DFT results

When Cd (P63/mmc) is measured, the bulk modulus is 46.74 GPa (hexagonal close-packed).
Task: estimate the HSE06+D3, Reuss's bound, as under hydrostatic pressure result for hcp Cd.
Answer: bulk modulus 60 GPa

When LaPO4 (P21/c) is measured, the refractive index is 1.785 (monazite, at 589 nm, least principal value).
Task: estimate the r2SCAN0 result for LaPO4 in #14 (remark: of the electrons alone, at long wavelengths).
Answer: refractive index 1.75 and birefringence 0.0518